Q: What does r2SCAN give for rhenium on a lattice site in Al (remark: the same calculation in PBEsol missed its lab check)?
A: The relaxation volume ΔV_rel is -6.4 Å³, the slope of the defect formation energy versus biaxial strain in the (111) plane (tensile positive) is 44 meV/% and the strain derivative of the defect formation energy under uniaxial tension along [100] is 13 meV/%.

Q: What does PBEsol give for the manganese interstitial in monoclinic HfO2 (space group P21/c, no. 14) (most stable configuration on the diffusion path) (remark: not checked against measurements)?
A: The relaxation volume ΔV_rel of the +2 charge state, Fermi energy at the valence band edge is 6.0 Å³ and the relaxation volume at charge +2, Fermi level at the bottom of the conduction band is 9.0 Å³.